bare (100) face of TiN, reaction [C3H7O]* + Ru(EtCp)2 → EtCp* + [C3H7O]Ru(EtCp) (Ru(EtCp)2 = bis(ethylcyclopentadienyl)ruthenium) at a full inhibitor layer of isopropanol (bound by iPrOH → C3H7O* + ½ H2; 5.0 per nm²), 1.78 nm² cell, gas at 10 Pa / transition-state theory on rev-vdW-DF2//r²SCAN+rVV10 (remark: not checked against measurements; from a constrained structure, not a true saddle; with estimated vibrations) / log10 of the reaction probability per surface collision at 250 °C -86.7
clean (110) surface of tungsten, reaction Mo(CO)6 → Mo(CO)5* + CO* at a full inhibitor layer of aniline (bound by aniline → C6H6N* + ½ H2; 2.0 per nm²), 1.48 nm² cell, gas at 10 Pa / transition-state theory on optB88-vdW//r²SCAN+rVV10 (remark: not checked against measurements; an upper limit; with estimated vibrations) / log10 of the reaction probability per surface collision at 250 °C 0.0
amorphous Si$_{3}$N$_{4}$ with surface densities of 4.3 NH$_{2}$ and 4.3 NH per nm², reaction N-H* + HfCp2Cl2 → N-Hf(C5H5)2Cl* + HCl (HfCp2Cl2 = dichlorobis(cyclopentadienyl)hafnium), 1.16 nm² cell, gas at 10 Pa / transition-state theory on ωB97M-V//r²SCAN+rVV10 (remark: r2SCAN+rVV10 missed its lab check on sticking probabilities; its edge-sharing tetrahedra may be unusually reactive; one patch of a glass that a learned potential made; the slab has a lower form) / log10 of the reaction probability per surface collision at 250 °C -6.4
Ir(CH$_{2}$CHCH$_{2}$)(CO)$_{3}$ + HCl → IrCl(CO)$_{3}$ + CH$_{3}$CHCH$_{2}$ (gas-phase protonolysis) / transition-state theory with Eckart tunneling on ωB97M-V//ωB97X-D3(BJ) (remark: this method missed its lab check on rates; part of the path wasn't followed, so the barrier may be higher) / log10 of the per-collision reaction probability at 100 °C in the high-pressure limit -11.0 / log10 of the per-collision reaction probability at 200 °C in the high-pressure limit -9.6 / log10 of the per-collision reaction probability at 300 °C in the high-pressure limit -8.6 / log10 of the per-collision reaction probability at 400 °C in the high-pressure limit -7.9
the gas-phase reaction Hf(CH3O)3Cp + SiH(NH2)3 → HfH(CH3O)2Cp + Si(NH2)3(OCH3), second reactant: a molecular model of a hydride on nitride; surface modeled: silicon nitride / transition-state theory with Eckart tunneling on ωB97M-V//ωB97X-D3(BJ) (remark: not checked against measurements; another of the model's groups binds in the highest saddle, which may lie too low; overstated, as the saddle lies below the reactants) / log10 of the per-collision reaction probability at 100 °C in the high-pressure limit -7.8 / log10 of the per-collision reaction probability at 200 °C in the high-pressure limit -7.9 / log10 of the per-collision reaction probability at 300 °C in the high-pressure limit -7.9 / log10 of the per-collision reaction probability at 400 °C in the high-pressure limit -7.9
gas-phase ligand-transfer reaction between MoO$_{2}$Br$_{2}$ and SiH$_{3}$N(CH$_{3}$)$_{2}$ that yields MoO$_{2}$(N(CH$_{3}$)$_{2}$)Br and SiH$_{3}$Br / transition-state theory with Eckart tunneling on ωB97M-V//ωB97X-D3(BJ) (remark: not checked against measurements) / log10 of the per-collision reaction probability at 100 °C in the high-pressure limit -10.6 / log10 of the per-collision reaction probability at 200 °C in the high-pressure limit -9.8 / log10 of the per-collision reaction probability at 300 °C in the high-pressure limit -9.3 / log10 of the per-collision reaction probability at 400 °C in the high-pressure limit -8.9
gas-phase reaction WCl5 + SiF(OH)(OSiH3)2 → W(OSiF(OSiH3)2)Cl4 + HCl, second reactant: a molecular model of a silanol beside a fluoride; surface modeled: silica / transition-state theory with Eckart tunneling on ωB97M-V//ωB97X-D3(BJ) (remark: not checked against measurements; overstated, as the saddle lies below the reactants; strong spin-orbit coupling is left out) / log10 of the per-collision reaction probability at 100 °C in the high-pressure limit -6.4 / log10 of the per-collision reaction probability at 200 °C in the high-pressure limit -6.6 / log10 of the per-collision reaction probability at 300 °C in the high-pressure limit -6.7 / log10 of the per-collision reaction probability at 400 °C in the high-pressure limit -6.7
amorphous Al2O3 with 7.2 OH per nm², reaction [C5H7O2]* + Mo(PhEt)2 → [C5H7O2]Mo(PhEt)* + PhEt (Mo(PhEt)2 = bis(ethylbenzene)molybdenum) at a full inhibitor layer of acetylacetone (enol) (bound by Hacac + OH* → C5H7O2* + H2O; 3.6 per nm²), 1.11 nm² cell, gas at 10 Pa / transition-state theory on r²SCAN+rVV10 (remark: not checked against measurements; from a constrained structure, not a true saddle; one patch of a glass that a learned potential made; the slab has a lower form; the top may be a constrained point on the way into the layer; the true top may be higher; with estimated vibrations) / log10 of the reaction probability per surface collision at 250 °C -23.0
the gas-phase abstraction Ru(cymene)(tmm) + CH3 → Ru(cyclo[C(C(CH3)2)CHCHC(CH3)CHCH])(tmm) + CH4, cymene: p-cymene, tmm: trimethylenemethane / transition-state theory with Eckart tunneling on ωB97M-V//ωB97X-D3(BJ) (remark: not checked against measurements) / log10 of the per-collision reaction probability at 100 °C in the high-pressure limit -8.3 / log10 of the per-collision reaction probability at 200 °C in the high-pressure limit -7.6 / log10 of the per-collision reaction probability at 300 °C in the high-pressure limit -7.0 / log10 of the per-collision reaction probability at 400 °C in the high-pressure limit -6.6
insertion channel of the gas-phase SiF$_{2}$ + WF$_{6}$ reaction leading to W(SiF$_{3}$)F$_{5}$ / transition-state theory with Eckart tunneling on ωB97M-V//ωB97X-D3(BJ) (ωB97X-V for some structures) (remark: this method missed its lab check on rates; may be far slower at low pressure) / log10 of the per-collision reaction probability at 100 °C in the high-pressure limit -12.5 / log10 of the per-collision reaction probability at 200 °C in the high-pressure limit -10.9 / log10 of the per-collision reaction probability at 300 °C in the high-pressure limit -9.7 / log10 of the per-collision reaction probability at 400 °C in the high-pressure limit -9.0
clean (110) surface of molybdenum, reaction [C4H10N]* + MoCl5 → Cl* + [C4H10N]MoCl4* at a full inhibitor layer of butylamine (bound by BuNH2 → C4H10N* + ½ H2; 5.9 per nm²), less one molecule per cell,, 1.54 nm² cell, gas at 10 Pa / transition-state theory on optB88-vdW//r²SCAN+rVV10 (remark: not checked against measurements; from a constrained structure, not a true saddle; the top may be a constrained point on the way into the layer; with estimated vibrations) / log10 of the reaction probability per surface collision at 400 °C 0.0
amorphous SiO$_{2}$ with 4.1 OH/nm², reaction [C4H9O3P]H* + Hf(NMe2)4 → [C4H9O3P]Hf(NMe2)3* + HNMe2 (Hf(NMe2)4 = tetrakis(dimethylamido)hafnium) at a full inhibitor layer of butylphosphonic acid (bound by BuPO3H2 + OH* → PC4H10O3* + H2O; 3.4 per nm²), less one molecule per cell,, 1.45 nm² cell, gas at 10 Pa / transition-state theory on HSE06-D3(BJ)//r²SCAN+rVV10 (remark: not checked against measurements; an upper limit; one patch of a glass that a learned potential made; the slab has a lower form; with estimated vibrations) / log10 of the reaction probability per surface collision at 250 °C 0.0
the gas-phase reaction Hf(CH3O)3Cp + Si(OH)(CH3)(OSiH3)2 → Hf(OSi(CH3)(OSiH3)2)(CH3O)2Cp + CH3OH, second reactant: a molecular model of a silanol beside a methyl; surface modeled: a low-k organosilicate / transition-state theory with Eckart tunneling on ωB97M-V//ωB97X-D3(BJ) (remark: not checked against measurements; overstated, as the saddle lies below the reactants) / log10 of the per-collision reaction probability at 100 °C in the high-pressure limit -2.8 / log10 of the per-collision reaction probability at 200 °C in the high-pressure limit -4.2 / log10 of the per-collision reaction probability at 300 °C in the high-pressure limit -5.1 / log10 of the per-collision reaction probability at 400 °C in the high-pressure limit -5.6
reaction of TiI4 with HCl to form TiClI3 and HI in the gas phase / transition-state theory with Eckart tunneling on ωB97M-V//ωB97X-D3(BJ) (remark: this method missed its lab check on rates) / log10 of the per-collision reaction probability at 100 °C in the high-pressure limit -11.4 / log10 of the per-collision reaction probability at 200 °C in the high-pressure limit -9.5 / log10 of the per-collision reaction probability at 300 °C in the high-pressure limit -8.3 / log10 of the per-collision reaction probability at 400 °C in the high-pressure limit -7.4
amorphous Ta2O5 with 4.7 OH per nm², reaction [C4H9S]* + MoCl5 → Cl* + [C4H9S]MoCl4 at a full inhibitor layer of butanethiol (bound by BuSH + OH* → C4H9S* + H2O; 3.1 per nm²), 1.27 nm² cell, gas at 10 Pa / transition-state theory on rev-vdW-DF2//r²SCAN+rVV10 (remark: not checked against measurements; a higher saddle may lie on the way; from a constrained structure, not a true saddle; one patch of a glass that a learned potential made; other bonds change too; the products lie above the transition state; the slab has a lower form; with estimated vibrations) / log10 of the reaction probability per surface collision at 400 °C 0.0
clean (0001) surface of ruthenium, reaction [I]* + HfCl4 → Cl* + [I]HfCl3 at a full inhibitor layer of iodoethane (bound by EtI → C2H4* + I* + ½ H2; 2.5 per nm²), 1.57 nm² cell, gas at 10 Pa / transition-state theory on optB88-vdW//r²SCAN+rVV10 (remark: not checked against measurements; no saddle was found; the products lie above the transition state; with estimated vibrations) / log10 of the reaction probability per surface collision at 250 °C -10.9